compound  symmetry  system  theory  remark  result
hexagonal HfZrCTe  P6_3mc  -  rev-vdW-DF2  doubtful: it includes the strain energy of another functional's geometry  enthalpy of formation -1.0 eV/atom
YScIn2N4  C2/m  -2.4% biaxial strain in the (001) plane  DFT (LDA)  -  calculated E_g (direct) 1.860 eV
orthorhombic Mg5TiGa2  C222  -  DFT-PBEsol  -  electronic DOS in a window of about ±0.2 eV centered on the Fermi energy 0.680 states/eV per atom; electron spin polarization in an energy window around E_F 13.49 %; largest single-site spin moment (m_max) 0.735 μB
rhombohedral ordered In0.75Al0.25Sb0.5As0.5  R3m  +2.4% equibiaxial strain in (0001)  DFT-PBEsol  -  minimum optical phonon frequency ω_min at the Γ point (imaginary modes negative) 28.85 cm⁻¹
orthorhombic NbCoMo4  Cmmm  -  DFT-PBEsol  -  bulk modulus B 240 GPa
triclinic LiSn2Br5  P1  -  DFT-PBEsol  without LO-TO splitting  highest Γ-point phonon frequency 316 cm⁻¹
monoclinic Cd2HfO4  C2/m  -  DFT-PBEsol  -  minimum optical phonon frequency ω_min at the Γ point (imaginary modes negative) 52.49 cm⁻¹; direction-averaged optical dielectric constant 5.148; long-wavelength index of refraction (isotropic average) 2.269
cubic YCu2Sn  Fm-3m  -  PET-MAD-S 1.6 (machine-learned potential)  -  atomic volume 18 Å^3/atom
triclinic BeAg2GeTe3Se  P1  same cell size and shape as BeAg2SnTe3Se  DFT-PBEsol  -  minimum optical phonon frequency ω_min at the Γ point (imaginary modes negative) 35.63 cm⁻¹
tetragonal PtPdAgSi  P4mm  -  PET-OMat-S (machine-learned potential)  -  enthalpy of formation -0.4 eV/atom
cubic HfTaAl4  F-43m  -  PET-MAD-S 1.6 (machine-learned potential)  -  enthalpy of formation -0.4 eV/atom
triclinic BeAl2Te3Se  P1  -3% [100] uniaxial strain  PET-MAD-S 1.6 (machine-learned potential)  -  atomic volume 27 Å^3/atom
Ba3TiS4O  R3m  -  TASK  -  electron effective mass 1.19 mₑ
L12 TaRh3  Pm-3m  -  DFT-PBEsol  -  electronic DOS in a window of about ±0.2 eV centered on the Fermi energy 0.523 states/eV per atom; average electron speed at the Fermi level 5.370 10⁵ m/s; intraband plasma frequency ω_p (isotropic average) 5.607 eV; direction-averaged ρλ 9.767 10⁻¹⁶ Ω m²
PdTeSe  P3m1  -  PBEsol+DMFT  -  max. long-lived d moment (PM state) 0.028 μB; largest instantaneous d-shell magnetic moment 0.875 μB; mass enhancement factor 1.025
AgHg2InS4  I-42m  +1% uniaxial strain along [001]  SOGGA  -  atomic volume 24 Å^3/atom
δ-AuSn  P63/mmc  +1% uniaxial strain along [11-20]  hybrid DFT (HSE06)  -  electronic DOS in a window of about ±0.2 eV centered on the Fermi energy 0.305 states/eV per atom; average electron speed at the Fermi level 12.59 10⁵ m/s
tetragonal Sr4CuAu  P4/mmm  -  DFT (r2SCAN)  -  crystallographic density D_x 4.601 g/cm^3; mean distance to the closest neighbouring atom 3.296 Å; a 5.374 Å; unit-cell edge length c 7.635 Å; average Cu-site bond length (8 nearest neighbors) 3.297 Å
rhombohedral CaAgSeCl  R-3m  +3% biaxial strain parallel to (0001), zero out-of-plane strain  HSE06+D3  -  calculated band-gap energy 2.6 eV
rhombohedral ordered Mg0.4Cd0.4Zn0.2Te  R3m  -  PET-OMAD-S (machine-learned potential)  -  bulk modulus B 39 GPa
tetragonal Pd2AgSn  P4/mmm  -  DFT (r2SCAN)  -  atomic volume 17 Å^3/atom
tetragonal Ba4BiTeSBr  I-4m2  -  hybrid DFT (HSE06)  -  enthalpy of formation -1.9 eV/atom
hexagonal Ti6AgGe  P-6m2  same cell size and shape as Ti6AgSn  HISS  doubtful: the average over energy may be far from the value at the Fermi level itself, and can even change the other way  electronic DOS in a window of about ±0.2 eV centered on the Fermi energy 0.694 states/eV per atom
tetragonal Sc2CrN3  I4/mmm  same cell size and shape as Sc2TiN3  rVV10  -  magnetization M 0.5 μB per atom